- charge-compensated Gd/Sc co-doped polar orthorhombic HfO2 (Pca2_1) with Gd on 3.12% and Sc on 3.12% of cation sites and vacancies on 1.56% of O sites, cell and ions relaxed to zero stress, single Hf30GdScO63 SQS cell: r²SCAN (remark: not checked against measurements) lattice constant a 5.253 Å, cell length b 5.043 Å, c 5.084 Å
- Si-terminated Mo3Si(110) with one Mo atom 2.4 Å below the surface replaced by In: rev-vdW-DF2 (remark: this method missed its lab check on pure metals) ΔE for host + InH3(g) → host with In in place of one Mo + 3/2 H2(g) + Mo(s) 0.64 eV, segregation energy E_seg with respect to the same type of site at a depth of 4.1 Å (negative if this site is favoured) -0.12 eV
- α-AlF3(01-12) at its fivefold site, reaction Al* + F* + CH4(g) → Al(CH3)* + HF(g) at a top Al atom (originally bonded to 5 F), 1.92 nm² cell: RPBE//r2SCAN+rVV10 (remark: not checked against measurements; a state may be metastable) energy change on ligand uptake 2.83 eV
- substitutional La_Hf defect at the (010) 180° domain wall of Pca2_1 HfO2, tetragonal order parameter of opposite sign on the two sides, polar layers in registry, local Pbca stacking, charge q = -1, defect at (0, 0, 0) referred to the nonpolar parent cell, 53 Å² of wall per defect: PBEsol on r2SCAN+rVV10 geometries (remark: not checked against measurements; uncorrected for its images' field, which can attract the wall) energy of attraction between the defect and the domain wall (negative if they repel) 0.073 eV, absolute value of the defect energy difference between the two domains 0.000 eV
- amorphous Al2O3 surface bearing 7.2 OH groups per nm², MoO2Cl2 adsorbed on a full inhibitor layer of butyltrihydroxysilane (bound by Si(nBu)(OH)3 + OH* → SiC4H11O3* + H2O; 3.6 per nm²), surface cell area 1.11 nm²: ωB97M-V//r2SCAN+rVV10 (remark: not checked against measurements; includes a rearrangement of the surface; one patch of a glass that a learned potential made; the slab has a lower form) adsorption energy for molecular (undissociated) adsorption, negative if favourable -0.94 eV
- W/Ru(0001) (single adatom, 3% biaxial compression): PBEsol (remark: not checked against measurements) activation energy for adatom hopping along the easiest direction 0.619 eV
- clean Mo(110) surface, N atom (in C8H24N4Ta; bonded to 2 C and Ta, and to Mo of the surface; N-C 1.46 to 1.47 Å, N-Ta 2.15 Å, N-surface Mo 2.27 Å) of reacted Ta(NMe2)5 (split into C8H24N4Ta (on Mo) and C2H6N (on Mo)), 0.89 nm⁻² coverage: r2SCAN ΔSCF on r2SCAN+rVV10 geometries (remark: its lab check passed, but had no case like this; other products may be lower) N 1s binding energy (referenced to the Fermi level, calibrated to one measured line) 398.96 eV
- amorphous In2O3, In atom (bonded to 6 O; 3.91 Å from the defect) at interstitial H (charge +1; as a hydroxyl; nearest metals In at 2.6 Å, In at 2.8 Å, In at 2.9 Å, In at 3.2 Å and In at 3.3 Å): r²SCAN (remark: not checked against measurements; a learned potential made the glass; without the cell's charged background, about 0.2 eV higher per unit of positive charge; with the core hole its sign may differ) In 1s XPS binding energy shift (initial-state approximation) referenced to the mean of all In sites in the defect-free film -0.43 eV, initial-state In 1s core-level binding energy shift relative to the same atom in the defect-free structure 0.02 eV